First-principles data

Calculations on a top Hf atom (originally bonded to 6 O) carrying 1 OiPr (the surface has 1 H on its O atoms) on bare monoclinic HfO2(-111) (1.31 nm² cell) with r2SCAN+rVV10 yield a Bader charge q of the hafnium atom of 2.74 e, an overall QTAIM (Bader) charge of the ligands of -0.70 e, an outward displacement of the Hf atom of 0.00 Å, a shortest Hf-surface bond distance, d_min of 2.04 Å and a number of remaining Hf–surface bonds of 6.